formula & system & method & remark & result \\
\hline
O–F pair (neutral atoms, isolated) & energies in the center-of-mass system, collision at zero impact parameter, lowest state found & scalar-relativistic PBE0 & not checked against measurements & distance of closest approach (at 1 eV) 1.047 Å; distance of closest approach (at 3 eV) 0.997 Å; distance of closest approach (at 10 eV) 0.896 Å; distance of closest approach (at 100 eV) 0.591 Å; distance of closest approach (at 300 eV) 0.4315 Å; distance of closest approach (at 1000 eV) 0.2652 Å \\
isolated system of two neutral lanthanum atoms & energies in the center-of-mass system, collision at zero impact parameter, lowest state found & scalar-relativistic PBE0 & not checked against measurements & distance of closest approach (at 1000 eV) 0.747 Å; distance of closest approach (at 3000 eV) 0.538 Å \\
an isolated pair of neutral Ni and Rh atoms & lowest electronic state found, head-on collision, by centre-of-mass energy & scalar-relativistic r2SCAN & not checked against measurements & distance of closest approach (at 1000 eV) 0.605 Å; distance of closest approach (at 3000 eV) 0.4322 Å \\
an isolated pair of neutral Tc and Pd atoms & lowest electronic state found, head-on collision, by centre-of-mass energy & scalar-relativistic ωB97M-V & not checked against measurements & distance of closest approach (at 1000 eV) 0.691 Å; distance of closest approach (at 3000 eV) 0.491 Å \\
Mo–I pair (neutral atoms, isolated) & energies in the center-of-mass system, collision at zero impact parameter, lowest state found & scalar-relativistic PBE0 & not checked against measurements & distance of closest approach (at 1 eV) 2.046 Å; distance of closest approach (at 3 eV) 1.959 Å; distance of closest approach (at 10 eV) 1.780 Å; distance of closest approach (at 30 eV) 1.547 Å; distance of closest approach (at 100 eV) 1.248 Å; distance of closest approach (at 300 eV) 0.971 Å \\
Sn–W pair (neutral atoms, isolated) & energies in the center-of-mass system, collision at zero impact parameter, lowest state found & scalar-relativistic ωB97M-V & not checked against measurements; lacks spin-orbit coupling, which matters here & distance of closest approach (at 1 eV) 2.074 Å; distance of closest approach (at 3 eV) 1.967 Å; distance of closest approach (at 10 eV) 1.769 Å; distance of closest approach (at 30 eV) 1.532 Å; distance of closest approach (at 100 eV) 1.245 Å \\
In–Tl pair (neutral atoms, isolated) & energies in the center-of-mass system, collision at zero impact parameter, lowest state found & scalar-relativistic ωB97M-V & not checked against measurements; lacks spin-orbit coupling, which matters here & distance of closest approach (at 1 eV) 2.217 Å; distance of closest approach (at 3 eV) 2.060 Å; distance of closest approach (at 10 eV) 1.819 Å; distance of closest approach (at 30 eV) 1.568 Å; distance of closest approach (at 100 eV) 1.287 Å \\
S–Co pair (neutral atoms, isolated) & energies in the center-of-mass system, collision at zero impact parameter, lowest state found & scalar-relativistic MP2 & not checked against measurements; far from CCSD(T), as second order isn't enough & distance of closest approach (at 30 eV) 1.103 Å \\